{"formula": "BaI2O4", "sg": "Ccce, No. 68", "xc": "DFT (r2SCAN)", "directionally averaged hole effective mass (harmonic mean) [m_0]": 1.248, "ω_max(Γ) of the simulation cell [cm-1]": 732.9}
{"formula": "BaBiO6SrV", "sg": "R3, No. 146", "xc": "DFT (LDA)", "directionally averaged hole effective mass (harmonic mean) [m_0]": 0.687}